orthorhombic ordered Ta3Te1.5S0.5 (Amm2) | r2SCAN (remark: doubtful: it includes the strain energy of another functional's geometry) | energy of mixing from Ta3Te2 and Ta3S2 in the I4/mmm structure 4.195 meV/atom